Computed values

- a bilayer of GaSe-type Ga2SSe (S-Ga-Ga-Se from the bottom) on PtSe2 in AbC BaaB stacking, sites lettered from the bottom, anions in capitals, strained to a common lattice: r2SCAN+rVV10 (remark: not checked against measurements) energy relative to AbC AccA stacking -3.86 meV per unit cell, d_int (distance between the layers' facing atomic planes) 3.131 Å, electrostatic potential jump from the vacuum below to the vacuum above 281.8 mV, interlayer shear mode (SM) frequency for rigid layers 15.1 cm⁻¹, interlayer breathing mode frequency in the rigid-layer approximation 25.7 cm⁻¹, interlayer electron transfer (bottom to top) -1.56 ×10¹² cm⁻²